Calculated properties

Within r²SCAN+rVV10, tetrakis(ethylmethylamido)hafnium adsorbed on a-SiO2 surface covered with fluorine at 4.1 atoms/nm² (surface cell area 1.45 nm²) (remark: one patch of a glass that a learned potential made; the slab has a lower form) is found to have a shortest distance from the molecule's N to the surface's Si of 1.85 Å, a shortest distance from the molecule's Hf to the surface's F of 2.23 Å, a percentage elongation of the most stretched Hf-N bond of the adsorbate of 19 % and a net Bader charge of the adsorbed molecule of 0.13 e.